At the r2SCAN level, Li6 O4 Zn1 (P4_2/nmc, No. 137) shows an average Bader volume per Li atom of 2.9 Å^3, an average Bader volume per Zn atom of 11.4 Å^3 and an average Bader volume per O atom of 17.1 Å^3.